Computed values

crystal & space group & theory & result \\
\hline
Y₅Ir₂Ag₂ & #64 & r²SCAN & Fermi-level density of states 0.84 per eV per atom \\
CaGeSi & #166 & r²SCAN & visible transmittance T_vis at a film thickness of 10 nm 27 %; hyperbolic spectral bandwidth Δ(ħω) 0.03 eV; mean imaginary dielectric constant ε₂ due to interband transitions at wavelengths of 800 to 2500 nm 2.6 \\
Rb₅SrNbP₄ & #9 & r2SCAN+rVV10 & V/N 33.4 Å^3/atom \\
YAgBi2 & P4/nmm & r2SCAN+rVV10 & spectral reflectance R(λ) at 450 nm 54 %; spectral reflectance R(λ) at 550 nm 52 %; spectral reflectance R(λ) at 633 nm 53 %; spectral reflectance R(λ) at 650 nm 53 % \\
Bi2Pd3RhO8 & P-1 & r²SCAN & stiffness coefficient c44 69.9 GPa; stiffness coefficient c55 59.1 GPa; stiffness coefficient c66 54.2 GPa; stiffness coefficient c14 15.0 GPa; stiffness coefficient c15 -14.0 GPa; stiffness coefficient c16 4.1 GPa \\
BaCaInN & #63 & r2SCAN+rVV10 & electric field gradient (EFG) V_zz at nitrogen nuclei -1.69 ×10²¹ V/m²; asymmetry parameter η of the N EFG tensor 0.90; unsigned quadrupole coupling constant (QCC) of N 0.834 MHz; highest nuclear quadrupole resonance frequency of nitrogen 0.812 MHz \\
Na2YPaSe4 & P2/m & r2SCAN+rVV10 & total magnetic moment per atom 0.00 μB/atom \\
Cs₂RbPu₃F₁₂ & #166 & r2SCAN+U & distance between the nearest plutonium and fluorine atoms 2.22 Å; distance between the nearest cesium and fluorine atoms 2.87 Å; distance between the nearest rubidium and fluorine atoms 3.07 Å \\